First-principles data

- YSc₂AlInN₅ [Cm, #8]: r²SCAN (remark: doubtful: the cell and its end members may not have kept one structure) mixing enthalpy with respect to Cm YSc₂In₂N₅ and Cm YSc₂Al₂N₅ 19.56 meV/atom